At the DFT-PBEsol level, AlGaSe5 (I-4, No. 82) (pressurized to 1 GPa) shows a frequency of the lowest Γ-point optical mode (negative values denote imaginary frequencies) of 85.66 cm^-1, a mean electronic dielectric constant ε∞ of 11.44, a polarization-averaged long-wavelength refractive index of 3.382 and a double refraction (ne − no) of -0.766.
At the r2SCAN+D3(BJ) level, Ta2CN (P3m1) shows a basal-plane resistivity scaling figure of merit (ρ0λ) of 13.64 10⁻¹⁶ Ω m² and a ρ0 × λ (∥ c) of 8.812 10⁻¹⁶ Ω m².